Calculated properties

At the HSE06 hybrid DFT level, phosphorus oxynitride (P212121, orthorhombic) shows an ε_inf of 2.96, a min. optical phonon freq. (Γ point) of 75 1/cm and a frequency of the highest optical mode at the Γ point (LO–TO splitting included) of 1541 1/cm.
At the r2SCAN meta-GGA level, LaB3N4 (P-62c, hexagonal) shows an ε_inf of 5.57, a min. optical phonon freq. (Γ point) of 106 1/cm and a frequency of the highest optical mode at the Γ point (LO–TO splitting included) of 1300 1/cm.
According to r2SCAN meta-GGA, PbSCNCl (P-1, triclinic) has an ε_inf of 4.55, a min. optical phonon freq. (Γ point) of 35 1/cm and a frequency of the highest optical mode at the Γ point (LO–TO splitting included) of 2100 1/cm.
At the r2SCAN meta-GGA level, Na3SbSeS3 (R3m, rhombohedral) shows an ε_inf of 4.55, a min. optical phonon freq. of 52 1/cm, a frequency of the highest optical mode at the Γ point (LO–TO splitting included) of 400 1/cm and a vibrational frequency of sodium moving in phase with its own copies of 127 1/cm.
At the r2SCAN meta-GGA level, Y2SrSi3O10 (P4/mmm, tetragonal) shows an ε_inf of 3.64, a min. optical phonon freq. (Γ point) of 54 1/cm, a frequency of the highest optical mode at the Γ point (LO–TO splitting included) of 1046 1/cm and a mean polar phonon frequency of 91 1/cm.
According to r2SCAN meta-GGA, frankdicksonite (barium fluoride) has an ε_inf of 2.27, a min. optical phonon freq. (Γ point) of 185 1/cm and a frequency of the highest optical mode at the Γ point (LO–TO splitting included) of 340 1/cm. In the lab, BaF2 (Fm-3m) shows an electronic permittivity of 2.09.
According to r2SCAN meta-GGA, cesium bismuth platinum oxide (CsBiPtO3) (C2/m, monoclinic) has an ε_inf of 4.09, a min. optical phonon freq. (Γ point) of -34 1/cm and a frequency of the highest optical mode at the Γ point (LO–TO splitting included) of 627 1/cm.
According to r2SCAN meta-GGA, tetragonal double perovskite barium holmium tantalate has an ε_inf of 4.28, a min. optical phonon freq. (Γ point) of 25 1/cm, a frequency of the highest optical mode at the Γ point (LO–TO splitting included) of 822 1/cm and a mean polar phonon frequency of 136 1/cm.
At the r2SCAN meta-GGA level, sodium lithium iodide (Na2LiI3) (Cmc21, orthorhombic) shows an ε_inf of 2.84.
According to r2SCAN meta-GGA, MgIn2Se4 (P21/m) has an ε_inf of 6.17, a min. optical phonon freq. (Γ point) of 28 1/cm and a frequency of the highest optical mode at the Γ point (LO–TO splitting included) of 316 1/cm.
According to r2SCAN meta-GGA, strontium perrhenate (P4/nnc, tetragonal) has an ε_inf of 2.46, a min. optical phonon freq. (Γ point) of 52 1/cm and a frequency of the highest optical mode at the Γ point (LO–TO splitting included) of 1022 1/cm.
According to GGA-PBEsol, zircon-type scandium vanadate has an ε_inf of 5.10, a min. optical phonon freq. (Γ point) of 99 1/cm, a frequency of the highest optical mode at the Γ point (LO–TO splitting included) of 957 1/cm and a negative-permittivity bandwidth in the 770–1250 cm⁻¹ range of 139 1/cm.
At the r2SCAN meta-GGA level, Zn(CN)2 (P-43m) shows an ε_inf of 2.21, a min. optical phonon freq. (Γ point) of 64 1/cm and a frequency of the highest optical mode at the Γ point (LO–TO splitting included) of 2285 1/cm.
According to r2SCAN meta-GGA, Hg2SCN (C2/m, monoclinic) has an ε_inf of 8.94.
At the r2SCAN meta-GGA level, scandium aluminum selenide (ScAlSe3) (Cmc21, orthorhombic) shows an ε_inf of 6.41.
At the r2SCAN meta-GGA level, rubidium hafnium arsenide (Rb2HfAs2) (Ibam, orthorhombic) shows an ε_inf of 5.55.
At the r2SCAN meta-GGA level, Li2ScZrN3 (R3m) shows an ε_inf of 7.41, a min. optical phonon freq. (Γ point) of 127 1/cm, a frequency of the highest optical mode at the Γ point (LO–TO splitting included) of 693 1/cm, a lowest polar phonon frequency of 127 1/cm and a birefringence Δn at zero frequency of 2.73.
At the r2SCAN meta-GGA level, strontium hexaborate (Cm, monoclinic) shows an ε_inf of 2.08.
According to r2SCAN meta-GGA, Cd2BaI2Br4 (I4/mmm, tetragonal) has an ε_inf of 4.31.
According to r2SCAN meta-GGA, radium strontium bromide (Ra2SrBr6) (P-6, hexagonal) has an ε_inf of 3.43.
At the r2SCAN meta-GGA level, SrSb2S4 (R-3m) shows an ε_inf of 9.70.
At the r2SCAN meta-GGA level, BiSbSe2S (Pnma) shows an ε_inf of 13.27.
At the r2SCAN meta-GGA level, BeN3Cl (P2/c, monoclinic) shows an ε_inf of 2.82, a min. optical phonon freq. (Γ point) of 37 1/cm, a frequency of the highest optical mode at the Γ point (LO–TO splitting included) of 2446 1/cm, a total hyperbolic bandwidth of 426 1/cm and a lowest polar phonon frequency of 227 1/cm.
At the r2SCAN meta-GGA level, ordered In0.5Ga0.5Se (Pmn21, orthorhombic) shows an ε_inf of 10.18.